Compound, Space group, Case, Method, Remark, Result, experiment
HfSi₂O₆, Cm, -, MACE-MPA-0 (machine-learned potential), -, bulk modulus 182 GPa, -
AgBSSe, I2₁2₁2₁, -, DD-RSH-CAM, -, calculated band gap 2.95 eV, -
β-Ga₂Se₃, Cc, "+1.6% biaxial strain in the (001) plane, other dimensions held", DFT-PBEsol, without LO-TO splitting, top optical phonon 274 cm-1, -
hexagonal close-packed Ni, -, +4.5% shear strain between [1-100] and [11-20], HSE12, -, calculated band gap 0.00 eV, "unstrained Ni (Fm-3m): band gap = 0 eV (a metal, no gap)"
CoAuCu, P3m1, +2% biaxial strain in the (11-20) plane, r²SCAN+rVV10, -, calculated band gap 0.00 eV, -
Ga₂In₂S₃Se, P3m1, -, PET-MAD-S 1.6+D3(BJ) (machine-learned potential), -, energy of formation -0.74 eV/atom, -
Al₂AuBaGe, I4mm, -, OFR2, -, volume 21.9 Å³/atom, -
BeCaSi₂N₄, I4̄, -, DFT-PBEsol, -, hole mass (harmonic mean over directions) 3.881 m_e; shear modulus (Hill average) 65.84 GPa; Young's modulus (Hill average) 173.5 GPa; elastic constant C11 320.0 GPa; elastic constant C12 100.6 GPa, -
Zn₃MgGe₂O₈, R3̄m, -, DFT-PBEsol, -, volume 10.3 Å³/atom, -
GaTi₂N, R3̄m, +2.25% shear strain between [1-100] and [0001], DFT-r2SCAN, -, lowest optical phonon at the zone centre (negative if imaginary) 126.4 cm⁻¹, -
beta-Y₂NCl₃, -, -, DFT-PBEsol, -, static permittivity 8.5, -
WGe₂, I4/mmm, +1.5% uniaxial strain along [100], DFT-HSE06, without LO-TO splitting, top optical phonon 283 cm-1, -
Zn₃Hg₂S₅, R3m, +2% uniaxial strain along [11-20], SevenNet-l3i5 (machine-learned potential), -, volume 23.0 Å³/atom, -
Bi₃Mg₄Cs, P4/mmm, -, DFT-PBEsol, -, elastic Debye temperature 166.8 K, -
Sn₂Sc₆C, Fm3̄m, on the lattice of Sc6Sn2O, DFT-r2SCAN, -, mean distance to the nearest neighbour 2.418 Å; mean distance from the C site to its 6 nearest neighbours 2.204 Å, -
Cs2Rb2TlBr5, C2, -, DFT (LDA), doubtful, hole mass (harmonic mean over directions) 1.092 m_e, -
Mo₂V₅, I4/mmm, at 5 GPa, DFT-r2SCAN, -, volume 13.6 Å³/atom, -
PbBaF₄, P4/mmm, -, DFT-r2SCAN, -, energy of formation -3.34 eV/atom, -
Mo₃S₃Se₂Te, Cm, -0.75% biaxial strain in the (001) plane, MACE-MPA-0+D3(BJ) (machine-learned potential), -, volume 19.6 Å³/atom, -
SnTaSSe₃, P3m1, -, v2-sregTM, -, density of states within about 0.2 eV of the Fermi level 0.534 states/eV per atom, -
β-Mo₂ZrO₈, -, -, DFT-r2SCAN, -, static permittivity 13.6, -
Al₂CaC₂, P3̄m1, -, DFT-PBEsol, -, mean electron mass 0.38 m_e, -
SnIn, P4/mmm, -, WC, -, density of states within about 0.2 eV of the Fermi level 0.505 states/eV per atom; mean Fermi velocity 11.22 10⁵ m/s, -
Ru₄FeMnTa₂, I4/mmm, -, GAM, -, net moment 1.09 μB/atom, -